{"formula": "Ag10PtAu", "sg": "Fmmm, No. 69", "case": "under biaxial strain of +3% in the (100) plane, other dimensions fixed", "xc": "r2SCAN+SOC", "DOS near E_F (about ±0.4 eV) [states/eV per atom]": 0.284}
{"formula": "Al4N2PAs", "sg": "Pmm2, No. 25", "xc": "TASK", "DOS near E_F (about ±0.4 eV) [states/eV per atom]": 0.070}
{"formula": "BaPtSnSi2", "sg": "I4mm, No. 107", "xc": "optB86b-vdW", "DOS near E_F (about ±0.4 eV) [states/eV per atom]": 0.346, "energy relative to the composition-weighted average of BaPtSn3 and BaPtSi3 in their I4mm forms [meV/atom]": 42.55}
{"formula": "Ni2Li", "sg": "P-3m1, No. 164", "xc": "HISS", "DOS near E_F (about ±0.4 eV) [states/eV per atom]": 0.380, "degree of spin polarisation around E_F [%]": -31.61, "maximum local spin moment [Bohr magnetons]": 0.988}
{"formula": "YHfRuIr", "sg": "I4/mmm, No. 139", "xc": "r2SCAN+SOC", "DOS near E_F (about ±0.4 eV) [states/eV per atom]": 0.350}
{"formula": "RhSn2", "sg": "I4/mcm", "xc": "BEEF-vdW", "DOS near E_F (about ±0.4 eV) [states/eV per atom]": 0.437}
{"formula": "Ta2Nb2Mn", "sg": "Fmmm", "xc": "AM05", "DOS near E_F (about ±0.4 eV) [states/eV per atom]": 0.912}
{"formula": "Nb2Ni3RhAl6", "sg": "I4mm, No. 107", "xc": "hybrid DFT (HSE06)", "DOS near E_F (about ±0.4 eV) [states/eV per atom]": 0.359}
{"formula": "LuSc3In4", "sg": "I4/mmm, No. 139", "xc": "r2SCAN+SOC", "DOS near E_F (about ±0.4 eV) [states/eV per atom]": 0.761, "energy relative to the composition-weighted average of ScIn and LuIn in their P4/mmm forms [meV/atom]": 5.500}
{"formula": "Nb3WO8", "sg": "Pm-3m, No. 221", "case": "ε_[111] = +0.8%, uniaxial", "xc": "hybrid DFT (HSE06)", "DOS near E_F (about ±0.4 eV) [states/eV per atom]": 0.720, "strain energy E_s [meV/atom]": -0.084, "uniaxial stress (tension positive) [GPa]": 0.324}
{"formula": "CaTi2O4", "sg": "Cmcm, No. 63", "xc": "GFN1-xTB (tight binding)", "DOS near E_F (about ±0.4 eV) [states/eV per atom]": 0.847}
{"formula": "TiRhCoNi", "sg": "Pmmm, No. 47", "xc": "PBEsol+SOC", "DOS near E_F (about ±0.4 eV) [states/eV per atom]": 0.989, "maximum local spin moment [Bohr magnetons]": 1.125, "max. abs. orbital moment on a single atom [Bohr magnetons]": 0.067}